DFT results

According to PET-MAD-S 1.6+D3(BJ) (machine-learned potential), layered LiCoO2 (space group R-3m) (+3.6% uniaxial strain along [1-100], other dimensions held) has a ΔE vs. the undeformed cell of 10.89 meV atom⁻¹ and a uniaxial stress (tension positive) of 12.21 GPa.
According to rVV10, Mg3AlGaSe6 (space group R3m) (+3% uniaxial strain along [1-100]) has a ΔE vs. the undeformed cell of 2.956 meV atom⁻¹ and a uniaxial stress (tension positive) of 1.246 GPa.
At the PET-OMAD-S+D3(BJ) (machine-learned potential) level, half-Heusler TiIrAs (space group F-43m) (+1% biaxial strain in the (001) plane, other dimensions held) shows a ΔE vs. the undeformed cell of 4.746 meV atom⁻¹ and an average in-plane stress (tensile positive) of 4.355 GPa.
At the DFT (r2SCAN) level, SrTiSi₂O₇ (space group Cmcm) (+1.5% axial strain in the [001] direction) shows a ΔE vs. the undeformed cell of 2.273 meV atom⁻¹ and a uniaxial stress (tension positive) of 3.891 GPa.